O vacancy near the interface of m-HfO<sub>2</sub>(001) on a-SiO<sub>2</sub>, distance to interface 1 = 0.7 Å, in m-HfO<sub>2</sub> by TASK (remark: one site in one model; the same calculation in HSE06 missed its lab check) → (+2/+1) charge transition level above the VBM of monoclinic HfO<sub>2</sub> 3.54 eV, (+1/0) charge transition level above the VBM of monoclinic HfO<sub>2</sub> 4.19 eV